[LAK on r2SCAN geometries] In-Ga-Zn oxide (amorphous, 10:1:1 metal atomic ratio), O atom (bonded to 4 In; 3.96 Å from the defect) at an O vacancy holding one H (charge -1; as H on metal; the missing O was bonded to 4 In; nearest metals In at 2.0 Å, In at 2.0 Å, In at 2.5 Å, In at 2.5 Å and Zn at 3.4 Å) (remark: such values missed their lab check; a learned potential made the glass; it may ionize in a larger cell; metals trap two of the electrons, and in HSE06 such forms are almost never as stable as charge +1): ¹⁷O quadrupole coupling constant (C_Q) = -1.67 MHz
[LAK on r2SCAN geometries] amorphous In-Ga-O with In:Ga = 1:2, O atom (bonded to 1 In and 2 Ga; to 2 In and 1 Ga without the defect; 3.91 Å from the defect) at interstitial H (charge -1; as a hydroxyl; nearest metals Ga at 2.3 Å, In at 2.5 Å, In at 2.5 Å, In at 2.8 Å and Ga at 3.1 Å) (remark: such values missed their lab check; a learned potential made the glass; metals trap two of the electrons, and in HSE06 such forms are almost never as stable as charge +1; includes a lasting rearrangement of the glass): ¹⁷O quadrupole coupling constant (C_Q) = 3.63 MHz
[HSE06 on r2SCAN geometries] In-Ga-Zn oxide (amorphous, 3:1:1 metal atomic ratio), O atom (bonded to 2 In and 1 Ga at 1.82 to 2.20 Å), defect-free, melt-quenched sample 6 (remark: such values missed their lab check; a learned potential made the glass): ¹⁷O quadrupole coupling constant (C_Q) = 5.08 MHz
[HSE06 on r2SCAN geometries] amorphous Ga2O3, O atom (bonded to 3 Ga; 2.68 Å from the defect) at interstitial H (charge -1; as H on metal; nearest metals Ga at 1.7 Å, Ga at 1.9 Å, Ga at 2.8 Å, Ga at 3.2 Å and Ga at 3.3 Å) (remark: such values missed their lab check; a learned potential made the glass; usually not the lowest form at this charge): ¹⁷O quadrupole coupling constant (C_Q) = 4.87 MHz
[HSE06 on r2SCAN geometries] amorphous In-Ga-O with In:Ga = 2:1, O atom (bonded to 4 In; 3.64 Å from the defect) at interstitial H (charge -1; as H on metal; nearest metals In at 1.9 Å, In at 2.0 Å, In at 2.3 Å, Ga at 3.2 Å and In at 3.3 Å) (remark: such values missed their lab check; a learned potential made the glass; usually not the lowest form at this charge): ¹⁷O quadrupole coupling constant (C_Q) = -1.83 MHz
[HSE06 on r2SCAN geometries] In-Ga-Zn oxide (amorphous, 4:1:1 metal atomic ratio), O atom (bonded to 2 In and 1 Ga at 1.91 to 2.13 Å), defect-free, melt-quenched sample 5 (remark: such values missed their lab check; a learned potential made the glass): ¹⁷O quadrupole coupling constant (C_Q) = 5.57 MHz
[LAK on r2SCAN geometries] amorphous Ga-Zn-O with Ga:Zn = 2:1, O atom (bonded to 2 Ga and 1 Zn; 2.82 Å from the defect) at an O vacancy holding one H (charge +1; as H on metal; the missing O was bonded to 2 Ga and 1 Zn; nearest metals Zn at 1.9 Å, Ga at 2.0 Å, Ga at 2.5 Å, Ga at 3.1 Å and Ga at 3.2 Å) (remark: such values missed their lab check; a learned potential made the glass): ¹⁷O quadrupole coupling constant (C_Q) = 5.25 MHz
[HSE06 on r2SCAN geometries] amorphous In-Ga-O with In:Ga = 3:1, O atom (bonded to 2 In and 1 Ga; 2.51 Å from the defect) at interstitial H (charge -1; as H on metal; nearest metals In at 2.0 Å, In at 2.1 Å, In at 2.1 Å, In at 2.4 Å and In at 4.0 Å) (remark: such values missed their lab check; a learned potential made the glass; usually not the lowest form at this charge): ¹⁷O quadrupole coupling constant (C_Q) = 6.23 MHz
[LAK on r2SCAN geometries] amorphous In-Ga-Zn oxide (In:Ga:Zn = 2:1:3), O atom (bonded to 1 In, 2 Ga and 1 Zn; 3.34 Å from the defect) at interstitial H (charge -1; as H on metal; nearest metals Zn at 1.7 Å, In at 1.9 Å, Zn at 2.9 Å, Zn at 3.4 Å and Ga at 3.5 Å) (remark: such values missed their lab check; a learned potential made the glass; usually not the lowest form at this charge; includes a lasting rearrangement of the glass): ¹⁷O quadrupole coupling constant (C_Q) = 2.52 MHz
[HSE06 on r2SCAN geometries] In-Ga-Zn oxide (amorphous, 1:3:6 metal atomic ratio), O atom (neighbours Zn at 1.92 Å (which has 4 O), Zn at 2.00 Å (5 O), In at 2.02 Å (4 O); 2.41 Å from the defect) at an O vacancy with one H 2.9 Å away (charge -1; as H on metal; the missing O was bonded to 1 Ga and 2 Zn; the metals nearest to the vacant site are Ga at 1.5 Å, Zn at 1.7 Å, Zn at 1.8 Å, Zn at 2.7 Å and Ga at 3.3 Å) (remark: such values missed their lab check; a learned potential made the glass; metals trap two of the electrons, and in HSE06 such forms are almost never as stable as charge +1): ¹⁷O quadrupole coupling constant (C_Q) = -5.21 MHz, electric field gradient asymmetry parameter = 0.73
[HSE06 on r2SCAN geometries] amorphous In-Zn-O with In:Zn = 5:1, O atom (bonded to 2 In and 1 Zn at 1.92 to 2.07 Å), defect-free, melt-quenched sample 4 (remark: such values missed their lab check; a learned potential made the glass): ¹⁷O quadrupole coupling constant (C_Q) = 5.13 MHz
[HSE06 on r2SCAN geometries] amorphous In-Zn-O with In:Zn = 1:5, O atom (bonded to 1 In and 3 Zn; 3.22 Å from the defect) at interstitial H (charge -1; as H on metal; nearest metals Zn at 1.6 Å, Zn at 1.6 Å, Zn at 2.6 Å, Zn at 2.7 Å and Zn at 2.9 Å) (remark: such values missed their lab check; a learned potential made the glass; the structure isn't a minimum in HSE06; usually not the lowest form at this charge; includes a lasting rearrangement of the glass): ¹⁷O quadrupole coupling constant (C_Q) = -2.24 MHz
[r²SCAN] amorphous In-Zn-O with In:Zn = 1:2, O atom (bonded to 2 In and 1 Zn at 1.93 to 2.10 Å), defect-free, melt-quenched sample 4 (remark: such values missed their lab check; a learned potential made the glass): ¹⁷O quadrupole coupling constant (C_Q) = 3.10 MHz, electric field gradient asymmetry parameter = 0.37
[LAK on r2SCAN geometries] In-Ga-Zn oxide (amorphous, 3:2:1 metal atomic ratio), O atom (bonded to 1 In and 2 Ga; 2.64 Å from the defect) at an O vacancy holding one H (charge +1; as H on metal; the missing O was bonded to 1 In, 2 Ga and 1 Zn; nearest metals Ga at 1.8 Å, In at 2.0 Å, Ga at 2.6 Å, Zn at 3.1 Å and Ga at 3.2 Å) (remark: such values missed their lab check; a learned potential made the glass): ¹⁷O quadrupole coupling constant (C_Q) = 3.75 MHz
[HSE06 on r2SCAN geometries] In-Ga-Zn oxide (amorphous, 1:3:2 metal atomic ratio), O atom (bonded to 1 In and 3 Ga; 3.11 Å from the defect) at interstitial H (charge -1; as H on metal; nearest metals Ga at 1.6 Å, Zn at 1.8 Å, Ga at 3.1 Å, In at 3.2 Å and Ga at 3.3 Å) (remark: such values missed their lab check; a learned potential made the glass; usually not the lowest form at this charge; the sign means little, as η is near 1): ¹⁷O quadrupole coupling constant (C_Q) = 3.36 MHz
[HSE06 on r2SCAN geometries] In-Ga-Zn oxide (amorphous, 2:1:2 metal atomic ratio), O atom (bonded to 1 In and 2 Ga at 1.86 to 2.12 Å), defect-free, melt-quenched sample 6 (remark: such values missed their lab check; a learned potential made the glass): ¹⁷O quadrupole coupling constant (C_Q) = 4.48 MHz
[r²SCAN] In-Ga-Zn oxide (amorphous, 2:3:1 metal atomic ratio), O atom (bonded to 2 In and 2 Ga at 1.93 to 2.26 Å), defect-free, melt-quenched sample 5 (remark: such values missed their lab check; a learned potential made the glass): ¹⁷O quadrupole coupling constant (C_Q) = 2.41 MHz, electric field gradient asymmetry parameter = 0.87
[LAK on r2SCAN geometries] In-Ga-Zn oxide (amorphous, 2:1:1 metal atomic ratio), O atom (bonded to 2 In and 1 Ga; 2.64 Å from the defect) at interstitial H (charge -1; as a hydroxyl; nearest metals Zn at 2.6 Å, In at 2.7 Å, In at 3.0 Å, In at 3.1 Å and In at 3.1 Å) (remark: such values missed their lab check; a learned potential made the glass; metals trap two of the electrons, and in HSE06 such forms are almost never as stable as charge +1; includes a lasting rearrangement of the glass): ¹⁷O quadrupole coupling constant (C_Q) = 3.46 MHz
[r²SCAN] amorphous In-Ga-Zn oxide (In:Ga:Zn = 1:2:1), O atom (bonded to 1 In and 3 Zn; 3.56 Å from the defect) at interstitial H (charge -1; as H on metal; nearest metals Ga at 1.6 Å, Zn at 2.2 Å, Zn at 2.6 Å, Ga at 3.1 Å and Ga at 3.2 Å) (remark: such values missed their lab check; a learned potential made the glass; usually not the lowest form at this charge; includes a lasting rearrangement of the glass): ¹⁷O quadrupole coupling constant (C_Q) = -2.16 MHz, electric field gradient asymmetry parameter = 0.55
[r²SCAN] amorphous In-Zn-O with In:Zn = 1:3, O atom (bonded to 4 Zn; 3.57 Å from the defect) at an O vacancy (charge +2; the missing O was bonded to 1 In and 2 Zn; nearest metals Zn at 2.2 Å, In at 2.2 Å, Zn at 2.2 Å, Zn at 2.5 Å and Zn at 2.8 Å) (remark: such values missed their lab check; a learned potential made the glass): ¹⁷O quadrupole coupling constant (C_Q) = 2.36 MHz, electric field gradient asymmetry parameter = 0.36
[LAK on r2SCAN geometries] amorphous In-Ga oxide (In:Ga = 1:5), O atom (bonded to 3 Ga; 2.78 Å from the defect) at an O vacancy (charge +2; the missing O was bonded to 3 Ga; nearest metals Ga at 1.4 Å, Ga at 2.2 Å, Ga at 2.4 Å, Ga at 3.4 Å and Ga at 3.5 Å) (remark: such values missed their lab check; a learned potential made the glass; the structure isn't a minimum in HSE06; includes a lasting rearrangement of the glass): ¹⁷O quadrupole coupling constant (C_Q) = 5.26 MHz
[r²SCAN] amorphous In-Ga-O with In:Ga = 1:1, O atom (bonded to 1 In and 2 Ga; 3.49 Å from the defect) at interstitial H (charge -1; as a hydroxyl; nearest metals Ga at 2.3 Å, Ga at 2.6 Å, In at 2.6 Å, Ga at 2.7 Å and In at 2.7 Å) (remark: such values missed their lab check; a learned potential made the glass; metals trap two of the electrons, and in HSE06 such forms are almost never as stable as charge +1; includes a lasting rearrangement of the glass): ¹⁷O quadrupole coupling constant (C_Q) = 4.27 MHz, electric field gradient asymmetry parameter = 0.40
[r²SCAN] amorphous Ga-Zn oxide (Ga:Zn = 1:5), O atom (bonded to 1 Ga and 2 Zn; 2.98 Å from the defect) (the lower in coupling of 2 such) at interstitial H (charge -1; as H on metal; nearest metals Zn at 1.7 Å, Zn at 1.8 Å, Zn at 2.8 Å, Zn at 3.3 Å and Zn at 3.4 Å) (remark: such values missed their lab check; a learned potential made the glass; usually not the lowest form at this charge): ¹⁷O quadrupole coupling constant (C_Q) = 4.51 MHz, electric field gradient asymmetry parameter = 0.84
[r²SCAN] In-Ga-Zn oxide (amorphous, 5:1:6 metal atomic ratio), O atom (bonded to 3 In and 1 Zn at 1.98 to 2.28 Å), defect-free, melt-quenched sample 7 (remark: such values missed their lab check; a learned potential made the glass): ¹⁷O quadrupole coupling constant (C_Q) = -1.57 MHz, electric field gradient asymmetry parameter = 0.57